We ran r2SCAN+rVV10 shifted to the HSE06 gap on rhombohedral ReBaCl6 (space group R-3) and found that its refractive index extrapolated to infinite wavelength is 1.91, its high-frequency dielectric constant is 3.65, its real refractive index (589 nm) is 1.97, its long-wavelength refractive-index anisotropy is 0.009, its double refraction for 589 nm light is 0.013 and its Abbe no. is 18.
We ran r2SCAN+rVV10 shifted to the HSE06 gap on monoclinic C4H5CuN2S3 (space group P2_1/c) and found that its refractive index extrapolated to infinite wavelength is 2.04, its high-frequency dielectric constant is 4.14, its real refractive index (589 nm) is 2.14, its long-wavelength refractive-index anisotropy is 0.386, its double refraction for 589 nm light is 0.443 and its Abbe no. is 11.
When orthorhombic CrMg14CaO16 (space group Pmmm) is calculated with r2SCAN+U shifted to the HSE06 gap, the refractive index extrapolated to infinite wavelength is 1.73, the high-frequency dielectric constant is 2.99, the real refractive index (589 nm) is 1.76, the long-wavelength refractive-index anisotropy is 0.069, the double refraction for 589 nm light is 0.123 and the optical absorption edge at 1 μm⁻¹ (direct transitions only) is 3.04 eV.
We ran r2SCAN shifted to the HSE06 gap on rhombohedral ScLi2IO6 (space group R3) and found that its refractive index extrapolated to infinite wavelength is 1.89, its high-frequency dielectric constant is 3.56, its real refractive index (589 nm) is 1.92, its long-wavelength refractive-index anisotropy is 0.007, its double refraction for 589 nm light is 0.010 and its Abbe no. is 40.
When orthorhombic Ag2CsPS4 (space group I222) is calculated with r2SCAN+rVV10 shifted to the HSE06 gap, the refractive index extrapolated to infinite wavelength is 2.24, the high-frequency dielectric constant is 5.02, the real refractive index (589 nm) is 2.34, the long-wavelength refractive-index anisotropy is 0.099, the double refraction for 589 nm light is 0.104 and the optical absorption edge at 1 μm⁻¹ (direct transitions only) is 3.48 eV.
We ran r2SCAN+rVV10 shifted to the HSE06 gap on triclinic AgCeH2Br8 (space group P-1) and found that its refractive index extrapolated to infinite wavelength is 2.49, its high-frequency dielectric constant is 6.22, its real refractive index (589 nm) is 2.13, its long-wavelength refractive-index anisotropy is 0.992, its double refraction for 589 nm light is 0.453 and its optical absorption edge at 1 μm⁻¹ (direct transitions only) is 1.16 eV.
When K2ThSe3 (space group C2/m) is calculated with r2SCAN+rVV10 shifted to the HSE06 gap, the refractive index extrapolated to infinite wavelength is 2.20, the high-frequency dielectric constant is 4.85, the real refractive index (589 nm) is 2.33, the long-wavelength refractive-index anisotropy is 0.092, the double refraction for 589 nm light is 0.122 and the Abbe no. is 12.
When Cs3Pb2Br4Cl3 (space group Imm2) is calculated with r2SCAN+rVV10 shifted to the HSE06 gap, the refractive index extrapolated to infinite wavelength is 1.91, the high-frequency dielectric constant is 3.65, the real refractive index (589 nm) is 2.01, the long-wavelength refractive-index anisotropy is 0.097, the double refraction for 589 nm light is 0.154 and the optical absorption edge at 1 μm⁻¹ (direct transitions only) is 2.74 eV.
When tetragonal ZrSrBaO4 (space group I4mm) is calculated with r2SCAN shifted to the HSE06 gap, the refractive index extrapolated to infinite wavelength is 1.95, the high-frequency dielectric constant is 3.79, the real refractive index (589 nm) is 1.98, the long-wavelength refractive-index anisotropy is 0.046, the double refraction for 589 nm light is 0.049 and the Abbe no. is 37.
When SnTc(PO4)2 (space group C2/m) is calculated with r2SCAN shifted to the HSE06 gap, the refractive index extrapolated to infinite wavelength is 1.97, the high-frequency dielectric constant is 3.90, the real refractive index (589 nm) is 2.05, the long-wavelength refractive-index anisotropy is 0.111, the double refraction for 589 nm light is 0.147 and the Abbe no. is 16.
We ran r2SCAN shifted to the HSE06 gap on monoclinic Au2P7 (space group C2/m) and found that its refractive index extrapolated to infinite wavelength is 3.71, its high-frequency dielectric constant is 13.8, its real refractive index (589 nm) is 4.48, its long-wavelength refractive-index anisotropy is 0.216, its double refraction for 589 nm light is 0.352 and its optical absorption edge at 1 μm⁻¹ (direct transitions only) is 1.50 eV.
We ran r2SCAN+rVV10 shifted to the HSE06 gap on C12H10O2S2 (space group P21/c) and found that its refractive index extrapolated to infinite wavelength is 1.87, its high-frequency dielectric constant is 3.49, its real refractive index (589 nm) is 1.94, its long-wavelength refractive-index anisotropy is 0.263, its double refraction for 589 nm light is 0.284 and its Abbe no. is 16.
We ran r2SCAN+rVV10 shifted to the HSE06 gap on trigonal ZrCuNaCl6 (space group P-31c) and found that its refractive index extrapolated to infinite wavelength is 1.91, its high-frequency dielectric constant is 3.65, its real refractive index (589 nm) is 2.02, its long-wavelength refractive-index anisotropy is 0.102, its double refraction for 589 nm light is 0.187 and its optical absorption edge at 1 μm⁻¹ (direct transitions only) is 2.72 eV.
We ran r2SCAN+rVV10 shifted to the HSE06 gap on monoclinic Al2Cs3As3 (space group P2_1/m) and found that its refractive index extrapolated to infinite wavelength is 2.61, its high-frequency dielectric constant is 6.79, its real refractive index (589 nm) is 2.98, its long-wavelength refractive-index anisotropy is 0.130, its double refraction for 589 nm light is 0.299 and its optical absorption edge at 1 μm⁻¹ (direct transitions only) is 2.04 eV.
We ran r2SCAN shifted to the HSE06 gap on K3CoH6 (space group Pnma) and found that its refractive index extrapolated to infinite wavelength is 1.66, its high-frequency dielectric constant is 2.75, its real refractive index (589 nm) is 1.69, its long-wavelength refractive-index anisotropy is 0.008, its double refraction for 589 nm light is 0.010 and its Abbe no. is 30.
We ran r2SCAN+rVV10 shifted to the HSE06 gap on α-ZrI2 (space group P2_1/m) and found that its refractive index extrapolated to infinite wavelength is 3.42, its high-frequency dielectric constant is 11.7, its real refractive index (589 nm) is 3.05, its long-wavelength refractive-index anisotropy is 1.816, its double refraction for 589 nm light is 0.911 and its optical absorption edge at 1 μm⁻¹ (direct transitions only) is 0.85 eV.
When rhombohedral CH3O4PZn (space group R-3) is calculated with r2SCAN+rVV10 shifted to the HSE06 gap, the refractive index extrapolated to infinite wavelength is 1.66, the high-frequency dielectric constant is 2.75, the real refractive index (589 nm) is 1.67, the long-wavelength refractive-index anisotropy is 0.019, the double refraction for 589 nm light is 0.020 and the Abbe no. is 71.
We ran r2SCAN shifted to the HSE06 gap on monoclinic CuSnP2O8 (space group P2_1/m) and found that its refractive index extrapolated to infinite wavelength is 1.69, its high-frequency dielectric constant is 2.84, its real refractive index (589 nm) is 1.71, its long-wavelength refractive-index anisotropy is 0.062, its double refraction for 589 nm light is 0.072 and its Abbe no. is 46.
We ran r2SCAN+rVV10 shifted to the HSE06 gap on orthorhombic InPbBr2F (space group Pmmn) and found that its refractive index extrapolated to infinite wavelength is 2.25, its high-frequency dielectric constant is 5.06, its real refractive index (589 nm) is 2.40, its long-wavelength refractive-index anisotropy is 0.135, its double refraction for 589 nm light is 0.173 and its Abbe no. is 10.
When triclinic C14H34N4O4 (space group P-1) is calculated with r2SCAN+rVV10 shifted to the HSE06 gap, the refractive index extrapolated to infinite wavelength is 1.59, the high-frequency dielectric constant is 2.51, the real refractive index (589 nm) is 1.60, the long-wavelength refractive-index anisotropy is 0.070, the double refraction for 589 nm light is 0.074 and the Abbe no. is 64.
We ran r2SCAN+U shifted to the HSE06 gap on trigonal FeGdTeO6 (space group P-31c) and found that its refractive index extrapolated to infinite wavelength is 1.96, its high-frequency dielectric constant is 3.86, its real refractive index (589 nm) is 2.01, its long-wavelength refractive-index anisotropy is 0.070, its double refraction for 589 nm light is 0.079 and its Abbe no. is 29.
We ran r2SCAN+rVV10 shifted to the HSE06 gap on C10H8N6 (space group P21) and found that its refractive index extrapolated to infinite wavelength is 1.86, its high-frequency dielectric constant is 3.47, its real refractive index (589 nm) is 1.93, its long-wavelength refractive-index anisotropy is 0.421, its double refraction for 589 nm light is 0.482 and its Abbe no. is 18.
When kieserite (MgSO4·H2O) is calculated with r2SCAN shifted to the HSE06 gap, the refractive index extrapolated to infinite wavelength is 1.56, the high-frequency dielectric constant is 2.42, the real refractive index (589 nm) is 1.56, the long-wavelength refractive-index anisotropy is 0.052, the double refraction for 589 nm light is 0.053 and the Abbe no. is 92. Experimentally, it has a refractive index of 1.523 (monoclinic, single value listed) and a size of the birefringence of 0.064 (kieserite, single crystal, n_gamma - n_alpha, no detectable change up to about 40 deg below decomposition).
When monoclinic Y2DyNa3S6 (space group C2/m) is calculated with r2SCAN shifted to the HSE06 gap, the refractive index extrapolated to infinite wavelength is 2.20, the high-frequency dielectric constant is 4.86, the real refractive index (589 nm) is 2.31, the long-wavelength refractive-index anisotropy is 0.107, the double refraction for 589 nm light is 0.132 and the Abbe no. is 16.